DFT results

r²SCAN+D3(BJ) run on LaYO₃ (lanthanum yttrium oxide) (P6̄m2) finished: static dielectric constant ε0 = 13.5 [expt.: LaYO3 (Pnma): static permittivity = 29 (film, La2O3 and Y2O3 combined 1:1)]
PBEsol run on CaMgF₄ (I4₁/a) finished: static dielectric constant ε0 = 19.9
r2SCAN run on CsRbPdH₄ (P4̄n2) finished: static dielectric constant ε0 = 5.9
r2SCAN run on In4Al3P6As (Cm) finished: static dielectric constant ε0 = 11.4
PBEsol run on ZrF4 (Fdd2) finished: static dielectric constant ε0 = 9.2
LDA+U run on Ba₃HfSn₂O₉ (P3̄m1) finished: static dielectric constant ε0 = 23.4
r2SCAN run on LaYPd₂O₅ (Pm) finished: static dielectric constant ε0 = 17.6
r2SCAN run on LiScAlBiO₆ (R3), -1.5% uniaxial strain parallel to [11̄00] finished: static dielectric constant ε0 = 14.1
r2SCAN run on 2H-ScCuO₂ (P6₃/mmc), uniaxially strained by -3% along [11̄00], zero transverse strain finished: static dielectric constant ε0 = 11.9
PBEsol run on Ag2ZnSiS2Se2 (C2) (remark: doubtful) finished: static dielectric constant ε0 = 10.6
PBEsol run on CsBeBrCl₂ (Cc), uniaxially strained by +2.4% along [100], zero transverse strain finished: static dielectric constant ε0 = 5.5
r2SCAN run on Al₃BP₃As (Pmm2), biaxial ε∥ = +0.75%, (001) plane (remark: doubtful) finished: static dielectric constant ε0 = 10.3